compound & space group & experiment & theory & remark & formation energy per atom [eV/atom] \\
\hline
rhombohedral InAlSb$_{2}$ & R3m & - & DFT (PBE) & - & -0.1 \\
rhombohedral Pb$_{5}$Si$_{3}$ & R3m & - & PET-OMat-S (machine-learned potential) & - & 0.4 \\
orthorhombic Mn$_{3}$Co$_{2}$Si$_{3}$ & Cmcm & - & DFT (PBE) & - & -0.4 \\
HfPtS4 & P2/m & - & rev-vdW-DF2 & doubtful: it includes the strain energy of another functional's geometry & -1.1 \\
orthorhombic Au$_{2}$O$_{3}$ (gold(III) oxide) & Fdd2 & formation enthalpy = -12.98 kJ/mol (298 K) & LAK & doubtful: it includes the strain energy of another functional's geometry & -0.3 \\
willemite-II Si3N4 & I-43d & Si3N4 (phase not stated): formation enthalpy = -787.8 kJ/mol (298.15 K) & LAK & doubtful: it includes the strain energy of another functional's geometry & -1.2 \\
monoclinic FeCo$_{2}$NiB$_{4}$ & Pm & - & DFT (r2SCAN) & doubtful: it includes the strain energy of another functional's geometry & -0.2 \\
trigonal Ge$_{2}$SbGaTe$_{5}$ & P3m1 & - & PET-OMat-S (machine-learned potential) & doubtful: it includes the strain energy of another functional's geometry & -0.1 \\